Simulation summary

formula, symmetry, case, functional, remark, result
CdBiS2Cl, "C2/m, No. 12", "neutral bismuth-site vacancy (VBi), 30-atom cell", r2SCAN+D3(BJ), -, net spin moment of the cell 3 μB; largest spin moment on one atom 0.798 μB
Na2LiIrCl6, "R3, No. 146", "neutral copper interstitial (Cu_i), 40-atom cell", DFT (r2SCAN), doubtful, net spin moment of the cell 1 μB; largest spin moment on one atom 0.226 μB
Cu3Mo2O9, "P-1, No. 2", "tungsten on the molybdenum site (WMo) (site 2 of 2), 1 in 4", EV93, "doubtful: the moment doesn't fit the electron count, so bands are partly filled on this k-mesh", net spin moment of the cell 3.636 μB; largest spin moment on one atom 0.566 μB
CdZn3SeTe3, "R3m, No. 160", "bismuth on the tellurium site (BiTe) (site 3 of 3), 1 in 12", DFT (r2SCAN), "doubtful: the moment doesn't fit the electron count, so bands are partly filled on this k-mesh", net spin moment of the cell 0.776 μB; largest spin moment on one atom 0.175 μB
pseudowollastonite-type SrSiO3, -, "antimony on the silicon site (SbSi) (site 2 of 2), 1 in 6", TM, -, net spin moment of the cell 1 μB; largest spin moment on one atom 0.252 μB
AgCd2AlS4, "I-42m, No. 121", "mercury on the aluminum site (HgAl), 1 in 4", AM05, doubtful, net spin moment of the cell 0.192 μB; largest spin moment on one atom 0.019 μB
HfGeO4, "I4_1/a, No. 88", "manganese on the hafnium site (MnHf), 1 in 4", MS1, -, net spin moment of the cell 3 μB; largest spin moment on one atom 2.853 μB
BaSnF6, "Fm-3m, No. 225", "neutral fluorine-site vacancy (VF), 32-atom cell", AM05, -, net spin moment of the cell 1 μB; largest spin moment on one atom 0.532 μB
chalcopyrite MgSiP2, -, "cobalt on the magnesium site (CoMg), 1 in 16", DFT (r2SCAN), -, net spin moment of the cell 3 μB; largest spin moment on one atom 2.258 μB
chalcopyrite MgSiAs2, I-42d, "Sc substituting for Mg, 1 in 16", hybrid DFT (HSE06), doubtful, net spin moment of the cell 1 μB
ScCr2AlO6, "R3, No. 146", "neutral scandium-site vacancy (VSc), 40-atom cell", DFT (r2SCAN), -, net spin moment of the cell 21 μB; largest spin moment on one atom 2.591 μB
Zn2GeO4, "I4_1/amd, No. 141", "gallium on the germanium site (GaGe), 1 in 4", DFT (PBEsol), "doubtful: the moment doesn't fit the electron count, so bands are partly filled on this k-mesh", net spin moment of the cell 0.881 μB; largest spin moment on one atom 0.087 μB
orthorhombic BaTiO3, -, "iridium on the titanium site (IrTi), 1 in 6", vdW-DF-C09, -, net spin moment of the cell 1 μB; largest spin moment on one atom 0.514 μB
LaIn2BiSe4, "P2/m, No. 10", "arsenic on the selenium site (AsSe) (next to 2 Bi, 3 In and 1 La), 1 in 16", optB88-vdW, doubtful, net spin moment of the cell 0.331 μB; largest spin moment on one atom 0.067 μB
FeNiTe, -, "manganese on the iron site (MnFe) in a sheet, 1 in 8", DFT-LDA, doubtful, net spin moment of the cell 24.93 μB
Y6RuI10, "P-1, No. 2", "neutral native iodine interstitial (I_i), 34-atom cell", CAM-B3LYP, -, net spin moment of the cell 3 μB; largest spin moment on one atom 0.331 μB
NaCaCoH6, "F-43m, No. 216", "neutral calcium-site vacancy (VCa), 36-atom cell", r2SCAN+rVV10, -, net spin moment of the cell 2 μB; largest spin moment on one atom 0.576 μB
ferroelectric LiNbO3, "R3c, No. 161", "tellurium on the niobium site (TeNb), 7.14% Te", AM05, -, net spin moment of the cell 0.999 μB; largest spin moment on one atom 0.189 μB
monoclinic LaVO4, -, "lutetium on the vanadium site (Lu_V), 1 in 4", DFT (PBEsol), -, net spin moment of the cell 2 μB; largest spin moment on one atom 0.884 μB
cubic SrTiO3, Pm-3m, "As substituting for Ti, 1 in 8", DFT (r2SCAN), doubtful, net spin moment of the cell 0.333 μB; largest spin moment on one atom 0.062 μB
Sc3In2AlN6, "P2/m, No. 10", "carbon on the nitrogen site (CN) (next to 4 In and 2 Sc), 8.33% C", DFT (r2SCAN), -, net spin moment of the cell 1 μB; largest spin moment on one atom 0.447 μB
CdAt2, "R-3m, No. 166", "neutral astatine on the cadmium site (AtCd) (site 1 of 2), 24-atom cell", rVV10, "doubtful: the moment doesn't fit the electron count, so bands are partly filled on this k-mesh", net spin moment of the cell 0.544 μB; largest spin moment on one atom 0.183 μB
AgP3O8, "C2/m, No. 12", "platinum on the silver site (PtAg), 1 in 4", r2SCAN+D3(BJ), doubtful: it relaxed to a cell whose proportions differ from the given one's by over 8%, net spin moment of the cell 1 μB; largest spin moment on one atom 0.637 μB
scheelite-type ZrSiO4, -, "lithium on the zirconium site (LiZr), 1 in 8", DFT (r2SCAN), -, net spin moment of the cell 3 μB; largest spin moment on one atom 0.314 μB
bixbyite La2O3, -, "sodium on the lanthanum site (NaLa) (site 1 of 2), 1 in 16", DFT (r2SCAN), -, net spin moment of the cell 2 μB; largest spin moment on one atom 0.144 μB
La2Cl5At, "Pm, No. 6", "neutral lanthanum-site vacancy (VLa) (next to 1 At and 8 Cl), 32-atom cell", hybrid DFT (HSE06), doubtful, net spin moment of the cell 3 μB
MnTe, I-4m2, "Sb substituting for Te, 1 in 16", LDA+U, doubtful, net spin moment of the cell 0.152 μB; largest spin moment on one atom 4.433 μB
ZnAl2Te4, P-42m, "Ni substituting for Al, 1 in 8", vdW-DF-cx, "doubtful: the moment doesn't fit the electron count, so bands are partly filled on this k-mesh", net spin moment of the cell 2.235 μB; largest spin moment on one atom 0.954 μB
MgPtO3, R3c, "Cu substituting for Mg, 1 in 8", DFT (r2SCAN), -, net spin moment of the cell 1.001 μB; largest spin moment on one atom 0.662 μB
CoAl2S4, "I4_1/amd, No. 141", "mercury on the aluminum site (HgAl), 1 in 8", DFT-LDA, "not the ground state; doubtful: the moment doesn't fit the electron count, so bands are partly filled on this k-mesh", net spin moment of the cell 11.21 μB; largest spin moment on one atom 2.041 μB
RbKHgTe, "F-43m, No. 216", "strontium on the potassium site (SrK), 1 in 8", DFT-LDA, doubtful, net spin moment of the cell 0.000 μB; largest spin moment on one atom 0.000 μB
PtPdS4, "C2/m, No. 12", "chlorine on the sulfur site (ClS) (next to 2 Pd and 1 Pt), 1 in 24", rVV10, -, net spin moment of the cell 0.992 μB; largest spin moment on one atom 0.154 μB